crystal, space group, system, method, remark, result
FeCoAl₂, No. 123, "Rh_Co center, substituted fraction x = 1/8", DFT-PBEsol, -, DOS within ~0.4 eV of E_F 0.751 states/eV per atom; spin polarization around the Fermi energy -36.02 %; net spin magnetization integrated over the cell 3.793 Bohr magnetons; maximum local spin moment 0.557 Bohr magnetons
Nb4C2SiSn, P-6m2, -, DFT-PBEsol, -, DOS within ~0.4 eV of E_F 0.472 states/eV per atom
LaRh₂P₂, No. 154, "neutral Hᵢ center, 30 atoms/cell", DFT-r2SCAN, -, DOS within ~0.4 eV of E_F 0.479 states/eV per atom
In₃NAsSb, No. 8, -, DFT-HSE06, -, DOS within ~0.4 eV of E_F 0.071 states/eV per atom
A15 V3Sn, Pm-3n, -, HISS, -, DOS within ~0.4 eV of E_F 0.718 states/eV per atom
Ti3Zn2Ga, C2/m, "Al substituting for Ga, 1 in 6", DFT-r2SCAN, -, DOS within ~0.4 eV of E_F 0.842 states/eV per atom
CaPd6In6, C2/m, "neutral Pd vacancy (site 1 of 2), 26-atom cell", DFT-PBEsol, -, DOS within ~0.4 eV of E_F 0.461 states/eV per atom
Y₆In₂C, No. 225, -, DFT-HSE06, -, DOS within ~0.4 eV of E_F 0.603 states/eV per atom
Ba₂Pt₆SnGe, No. 12, "neutral Hᵢ center, 30 atoms/cell", HISS, -, DOS within ~0.4 eV of E_F 0.269 states/eV per atom
CoPdGe₄, No. 166, "Ga_Co center, substituted fraction x = 1/4", DFT-PBEsol, -, DOS within ~0.4 eV of E_F 0.434 states/eV per atom
PdNi₅, No. 164, "Pt_Ni center (site 3 of 3), 20% Pt doping", vdW-DF-C09, -, DOS within ~0.4 eV of E_F 1.514 states/eV per atom; spin polarization around the Fermi energy -56.02 %; net spin magnetization integrated over the cell 3.156 Bohr magnetons; maximum local spin moment 0.730 Bohr magnetons
Co₆Ga₅Al, No. 65, "neutral V_Co center (next to 1 Al and 7 Ga), 36 atoms/cell", DFT-r2SCAN, -, DOS within ~0.4 eV of E_F 0.462 states/eV per atom
Zr10Si7, P-31m, "Ti substituting for Zr (site 1 of 3), 1 in 30", DFT-r2SCAN, -, DOS within ~0.4 eV of E_F 0.570 states/eV per atom
Sc2AsSb, P63/mmc, "neutral As-on-Sb antisite, 32-atom cell", DFT-PBEsol, doubtful, DOS within ~0.4 eV of E_F 0.280 states/eV per atom
Rh₇Sn, No. 225, "Sb_Sn center, substituted fraction x = 1/4", DFT-r2SCAN, -, DOS within ~0.4 eV of E_F 1.044 states/eV per atom
Mg₅Pd₆Sn, No. 10, "Au_Pd center (next to 7 Mg, 6 Pd and 1 Sn), substituted fraction x = 1/12", optB86b-vdW, -, DOS within ~0.4 eV of E_F 0.374 states/eV per atom
Ba₂Zn₆Sn₃, No. 157, "neutral V_Zn center (7-fold site), 33 atoms/cell", DFT-r2SCAN, "doubtful: the average over energy may be far from the value at the Fermi level itself, and can even change the other way", DOS within ~0.4 eV of E_F 0.293 states/eV per atom
Pt2NiPdS8, P-1, -, rVV10, -, DOS within ~0.4 eV of E_F 0.322 states/eV per atom; G_H 33.36 GPa; isotropic Young's modulus in the Voigt–Reuss–Hill (VRH) scheme 83.46 GPa; maximum zone-centre vibrational frequency of the computational cell 335.5 cm^-1; energy relative to the composition-weighted average of PtNiS₄ and PtPdS₄ in their C2/m forms 1.998 meV per atom; ν_VRH 0.251
TaPtCuZn, No. 216, -, r2SCAN+rVV10, -, DOS within ~0.4 eV of E_F 0.362 states/eV per atom
Y₃PdCu₂, No. 123, "neutral V_Y center (next to 4 Cu and 4 Pd), 24 atoms/cell", DFT-r2SCAN, -, DOS within ~0.4 eV of E_F 0.680 states/eV per atom
Pt₆Zn₈Al, No. 148, -, r2SCAN+rVV10, -, DOS within ~0.4 eV of E_F 0.356 states/eV per atom
MgIn5Se8, I-4m2, -, HISS, -, DOS within ~0.4 eV of E_F 0.189 states/eV per atom
HfNb₂N₃, No. 187, "H_N center (site 1 of 3), substituted fraction x = 1/24", r2SCAN+D3(BJ)-ATM, -, DOS within ~0.4 eV of E_F 0.292 states/eV per atom
Mg₇InCu₂Ga₂, No. 23, near configuration, DFT-HSE06, -, DOS within ~0.4 eV of E_F 0.318 states/eV per atom